We ran PBEsol on TiCd₂O₄ in P4₃22 and found that its heat of formation is -2.0 eV per atom.
We ran SevenNet-l3i5 (machine-learned potential) on a neutral P antisite on the Al site (site 2 of 2) in Al₄InP₂As₃ in I4̄m2 (30-atom supercell, elemental reference states) and found that its E_form is 2.1 eV.